formula & case & method & remark & result \\
\hline
pristine AlN(10-10) & surface Al atom (bonded to 3 N, and to N of the adsorbate; level with the adsorbate-free surface's top heavy atom; one of 3 alike) beside the adsorbed product of the step Ti(NMe2)4 → Ti(NMe2)3* + NMe2*, areal coverage of 1.08 per square nanometer & PBEsol ΔSCF on r2SCAN+rVV10 geometries & its lab check passed, but had no case like this; the product may have lower forms & Al 2p3/2 relative binding energy (substrate line set to zero) 0.31 eV \\
amorphous SiO$_{2}$ grafted with 4.1 Si-CH$_{3}$ per nm² & one impact of a neutral 25 eV Kr atom, incident along the normal, on a line that passes 0.98 Å from H 1.2 Å above the top and 1.54 Å from H 1.4 Å above the top, slab at 0 K & r2SCAN molecular dynamics & not checked against measurements; one trajectory, not a mean; a learned potential made the glass & angle of emergence of the backscattered Kr from the normal 32 degrees; scattering angle θ of reflected krypton (from the direction of incidence) 148 degrees \\
reaction 2 WOCl4(g) + 3/2 Si2H6(g) → W(s) + WO2Cl2(g) + 3 SiCl2(g) + 9/2 H2(g) & - & rev-vdW-DF2 & this method missed its lab check, putting depositions too far uphill & E$_{elec}$(products) − E$_{elec}$(reactants) 1.12 eV; ΔG at 200 °C with each gas at 1 bar -2.37 eV; ΔG at 300 °C with each gas at 1 bar -3.03 eV; ΔG at 400 °C with each gas at 1 bar -3.68 eV \\
amorphous ternary oxide containing indium and gallium in a mole ratio of 2 to 1 & Ga atom (bonded to 5 O at 1.83 to 2.29 Å), undefected host, quenched structure no. 3 & r2SCAN with semicore states & such values missed their lab check; a learned potential made the glass & nuclear quadrupole coupling constant C_Q of ⁷¹Ga 28.9 MHz \\
R3m-phase InGaZnO$_{4}$ doped on the In site at Pb/(Pb + In) = 11.1 at.% (1.4×10²¹ Pb atoms/cm³) & Ga and Zn ordered into separate layers, periodic impurities in the neutral charge state, lattice vectors from r2SCAN before doping, SOC off & HSE06 on r2SCAN geometries & not checked against measurements & spin magnetic moment per dopant atom 1 μ_B; local magnetization on Pb 0.34 μ_B; magnetic moment on the nearest neighbors of Pb 0.60 μ_B \\
pristine InP(110) & intact adsorbed SiMe3Cl, areal coverage of 0.68 per square nanometer & r2SCAN on r2SCAN+rVV10 geometries & - & vacuum-level shift upon adsorption (vs. the adsorbate-free surface) -0.76 eV \\
SiH$_{3}$Cl adsorbate on the Si termination of NbSi$_{2}$(10-12) with an existing N(CH$_{3}$)$_{2}$ adlayer (3.9 N(CH$_{3}$)$_{2}$ nm⁻²) & slab area 1.53 × 10⁻¹⁴ cm² per cell & r2SCAN+rVV10//rev-vdW-DF2 & the same calculation in rev-vdW-DF2 missed its lab check on clean surfaces; an adsorbed state may be short-lived & adsorption energy, with more negative values meaning stronger binding -0.34 eV \\
initially bare amorphous InGaZnO$_{4}$ surface modified by 0.9 added HCl per nm² & recoil ejection of Cl from the surface, outermost surface Cl, 2-fold coordinated to Zn, one run after a 4.865 eV kick straight out along the normal, lateral cell area 1.16 nm², 0 K & r2SCAN molecular dynamics & the fragment may still share charge with the slab where its flight was stopped; a learned potential made the glass & strongest attractive force pulling the chlorine atom back towards the surface 2.11 eV/Å; upward displacement of the Cl atom at maximum force 0.73 Å; polar emission angle as the Cl comes clear of the surface 6 degrees; E$_{∥}$ of Cl as it clears the surface 0.01 eV; slab kinetic energy as the Cl atom clears the surface 0.28 eV; maximum substrate atom displacement at the moment of Cl escape 0.32 Å \\